Computed values

formula & symmetry & system & functional & remark & highest Γ-point phonon frequency [1/cm] \\
\hline
Cd5S2Te3 & I-4m2 & - & Stillinger-Weber (force field) & without LO-TO splitting & 366 \\
AgPdZn3 & C2/c & at p = 5 GPa & PBEsol & without LO-TO splitting & 232 \\
GaNi2Lu2 & Immm & - & SevenNet-l3i5 (machine-learned potential) & without LO-TO splitting & 212 \\
Pt2TaAg & Pmm2 & - & PBEsol & without LO-TO splitting & 195 \\
YGe3 & Cmcm & - & r²SCAN & without LO-TO splitting & 257 \\
IrRuMoO6 & P3m1 & under biaxial strain of +1% in the (0001) plane, other dimensions fixed & PET-OMat-S (machine-learned potential) & without LO-TO splitting & 583 \\
HfTaCd & P4/nmm & - & PBEsol & without LO-TO splitting & 173 \\
Ir2FeMo & I-4m2 & - & PBEsol & without LO-TO splitting & 206 \\
LiPtGa & P63/mmc & - & HSE06 & without LO-TO splitting & 451 \\
Ir2CaBaGe6 & Amm2 & - & r²SCAN & without LO-TO splitting & 246 \\
KCO3 (potassium peroxydicarbonate) & R-3c & - & r²SCAN & without LO-TO splitting & 1444 \\
Cr4La4SeS & C2/m & - & PBEsol & not the ground state; doubtful; without LO-TO splitting & 241 \\